Computed values

According to DFT-HSE06, MgHfN2 (magnesium hafnium nitride) in R-3m, No. 166 has a calculated smallest direct gap of 3.502 eV.
According to DFT-r2SCAN, a (110)-oriented surface of Y3ZnGa2 intermetallic in P4/mmm, No. 123 (7.4 Å thick layer) has an avg. NN distance rNN of 3.056 Å, a slab thickness d between the centres of the outermost atoms of 5.056 Å and a smallest interatomic separation of 2.995 Å.
According to DFT-r2SCAN, RhPtCu4 intermetallic in P4/mmm, No. 123 has a cell length a of 2.735 Å, a cell parameter along the c axis of 10.10 Å, a density of 12.13 g/cc, an avg. NN distance rNN of 2.524 Å and a smallest interatomic separation of 2.483 Å.
According to DFT-PBEsol, AsMoP in C2/m, No. 12 has a B0 of 178 GPa.
At the GAM level, a neutral Ca vacancy (next to 3 Au and 4 Pt) in Ca2PtAu in Amm2 (24-atom cell) shows a N(E) within ~0.4 eV of EF of 0.352 states/eV per atom.
At the r²SCAN+rVV10 level, a neutral Mg vacancy in Mg2VO3 in Immm (48-atom cell) (remark: doubtful: the moment doesn't fit the electron count, so bands are partly filled on this k-mesh) shows a cell spin magnetic moment of 0.535 μ_B and a maximum site-projected spin moment of 2.265 μ_B.
According to TM, Al8Ni7Si in Cmmm, No. 65 (pair in the middle configuration) has a N(E) within ~0.4 eV of EF of 0.334 states/eV per atom.
According to HSEsol, a (100)-oriented surface of Cd4HgSeTe4 in Imm2, No. 44 (6.8 Å thick layer) has a calculated VBM–CBM gap of 2.0 eV.
At the MS-B86bl level, YbCuPbSe3 in Cmcm shows a N(E) within ~0.4 eV of EF of 0.664 states/eV per atom.
According to DFT-PBEsol, Mg4Sc5Al intermetallic in P4/mmm, No. 123 has a calculated VBM–CBM gap of 0.0 eV.
At the DFT (LDA) level, Mg at the Ca position (site 1 of 3) in Ca6OSi2 in P21/c, No. 14 (substituted fraction x = 1/24) shows a calculated energy of the lowest unoccupied state relative to the highest occupied state of 0.104 eV.
At the rev-vdW-DF2 level, a (110)-oriented surface of SrMg4 intermetallic in I4/m, No. 87 (15.2 Å thick layer) shows a N(E) within ~0.2 eV of EF of 0.574 states/eV per atom.